Compound; Space group; Theory; Remark; Mean electron effective mass [m_e]
SrSbS₂I; P2₁/m; DFT-HSE06; -; 0.33
CsNa₂F₃; Immm; SOGGA; -; 0.50
SbSeCl; R-3m; TASK; -; 0.32
Cu₃VSSe₃; R3m; SCAN; -; 1.62
Ba₃HfTiMnO₉; P3m1; DFT-PBEsol; doubtful; 0.74
AgBGeO₄; I-4; DFT-r2SCAN; -; 0.40
AuAlS₂; P4₂/m; PBEsol+D3(BJ); -; 0.58
Ba₈N₄BrClI₂; P2/m; DFT-HSE06; doubtful; 0.55
Hg₂MgZnSe₄; I-4; DFT (LDA); doubtful: the gap is so narrow that the bands may be inverted; 0.04
Ba4H4Se4I3Br; Cm; DFT-r2SCAN; doubtful; 0.73
NaHgSe; C2/m; r²SCAN-L; -; 0.25
MgSnN2; I-42d; DFT-r2SCAN; -; 0.17